First-principles data

[DFT (r2SCAN)] V4SiC2(130) surface (Cmcm), Si-terminated, with V beneath: outward relaxation of surface Si atoms relative to the slab center = 0.14 Å
[DFT (r2SCAN)] Cu2ZnSn0.25Ge0.75S4 (I-4), randomly substituted solid solution: average Sn–S nearest-neighbor distance = 2.42 Å, average Ge–S nearest-neighbor distance = 2.26 Å
[r2SCAN+rVV10 with HSE06 band edges] orthorhombic CsAgCl2, Cl interstitial (Cl_i) (remark: further charges may be stable): unpaired-electron count n_unp at a net charge of 0 = 1, unpaired-electron count n_unp at a net charge of -1 = 0.00
[DFT (r2SCAN)] ScTaN2 (P63/mmc): ΔHf = -1.87 eV/atom
[DFT (r2SCAN)] Ba2Cu3O5 (Cmmm): calculated bandgap = 0.56 eV
[DFT (r2SCAN)] monoclinic HfO2 (P21/c), (10-1) surface, ending in O over Hf: outward relaxation of surface O atoms relative to the slab center = 0.11 Å
[hybrid DFT (HSE06)] B4 MgSe, Se interstitial (Se_i): (+1/+2) double donor level above the valence band = 0.49 eV, (+1/+2) double donor level below the conduction band = 3.19 eV, (0/+1) donor level above the valence band = 0.61 eV, (0/+1) donor level below the conduction band = 3.08 eV, (−2/0) transition level above the valence band = 2.76 eV, (−2/0) transition level below the conduction band = 0.92 eV
[DFT (r2SCAN)] VIr2Al8 (Immm), (123) surface, ending in VIr2Al8 over VIr2Al8: γ_surf = 1.66 J/m^2
[DFT (r2SCAN)] TlFe2S2(150) surface (Cmcm), S-terminated, with TlFe2 beneath: isotropic part of the surface stress tensor (positive for tension) = 0.1 N/m
[DFT (r2SCAN)] Mn5SiB2(001) surface (I4/mcm), terminated by half a layer of Si, with 2 Mn beneath: isotropic part of the surface stress tensor (positive for tension) = 1.0 N/m
[r2SCAN with HSE06 band edges] InGa3O6 (Cm), N dopant on an O site (N_O), at (0.31, 0, 0.41), Wyckoff 2a (remark: The perfect crystal gains by a distortion that a defect or a carrier set off in another calculation, so it is probably unstable at 0 K, and these numbers are for the undistorted form): (−1/0) acceptor level above the valence band = 1.20 eV, (−1/0) acceptor level below the conduction band = 2.15 eV
[r2SCAN+U] TbFe3(BO3)4(10-11) surface (R32), terminated by 2 O, with Fe beneath, from the bulk band edges (remark: 4f levels left out): E_vac − E_VBM = 7.54 eV